Simulation summary

Crystal  Space group  Case  Method  Remark  Result  experimental value
CsScO2  Pbca  -  r²SCAN+rVV10  -  shear modulus 22 GPa; Young's modulus 58 GPa  -
RbTaN2  I-42d  (101) surface  r2SCAN  may be polar  surface energy 1.47 J/m2  -
LiBe3NOF8  R3  (01-12) surface  r²SCAN+rVV10  perhaps lowered by a distortion  surface energy 0.35 J/m2  -
rhombohedral InMoO<sub>3</sub>  R3c, No. 161  temperature: 300  HSE06  without scattering by spins  lattice thermal conductivity in its best direction at 300 K by the Boltzmann equation in HSE06 16.63 W/(m K); mean lattice thermal conductivity with one isotope of each element at 300 K by the Boltzmann equation in HSE06 16.72 W/(m K); lattice thermal conductivity along a at 300 K by the Boltzmann equation in HSE06 16.63 W/(m K); lattice thermal conductivity along b at 300 K by the Boltzmann equation in HSE06 16.63 W/(m K); lattice thermal conductivity along c at 300 K by the Boltzmann equation in HSE06 16.21 W/(m K)  -
hexagonal BaNbO<sub>3</sub>  P6<sub>3</sub>/mmc, No. 194  -  r²SCAN+rVV10  -  energy of formation -3.14 eV/atom  -
tetragonal PbSnO<sub>2</sub>  P4mm, No. 99  -  r2SCAN  with spin-orbit coupling  energy above competing phases 141 meV/atom  -
rhombohedral Li<sub>3</sub>Ag<sub>3</sub>PbBr<sub>8</sub>  R-3m, No. 166  -  r²SCAN+rVV10  -  density 5.41 g/cm³; energy above competing phases 40 meV/atom; cohesive energy 3.00 eV/atom  -
MgNiZn  Cmcm  -  r2SCAN  -  density 5.97 g/cm³; energy above competing phases 120 meV/atom; cohesive energy 2.75 eV/atom; states at Fermi level 0.30 per eV per atom  -
La4NiOs7  R-3m  -  r2SCAN  -  density 14.22 g/cm³; energy above competing phases 50 meV/atom; cohesive energy 6.52 eV/atom; states at Fermi level 0.91 per eV per atom  -
rhombohedral MgSb<sub>2</sub>(BF<sub>4</sub>)<sub>2</sub>F<sub>6</sub>  R3, No. 146  -  r²SCAN+rVV10  -  shear modulus 10 GPa; Young's modulus 26 GPa  -
normal spinel Mg<sub>2</sub>SnO<sub>4</sub>  Fd-3m, No. 227  -  HSE06  -  calculated least direct gap 3.83 eV; calculated band gap with spin-orbit coupling 3.82 eV; density 4.89 g/cm³; energy above competing phases 40 meV/atom  density 4.74 g/cm³
tetragonal Cs<sub>8</sub>ZnIn<sub>10</sub>  P4/nnc, No. 126  -  r2SCAN  -  bulk modulus 11 GPa  -
triclinic Ca<sub>4</sub>HfN<sub>4</sub>  P-1, No. 2  -  r2SCAN  -  electrons' distance to the next band at their edge 0.86 eV; holes' least distance to the next band, among the states near their edge 0.07 eV; hole mass in the lightest direction 1.62 mₑ; hole mass in the heaviest direction 9.03 mₑ; distance from the holes' edge to the other spin's 0.00 eV; holes' distance to the next band at their edge 0.26 eV  -
cubic LiCa<sub>4</sub>Al<sub>6</sub>Ge<sub>6</sub>  Im-3m, No. 229  -  r2SCAN  -  net moment 0.00 μB/atom  -
KLaP2S6  P21/c  -  r²SCAN+rVV10  -  net moment 0.00 μB/atom  -
Pd2H3  Fdd2  -  r2SCAN  -  energy of formation -0.01 eV/atom  -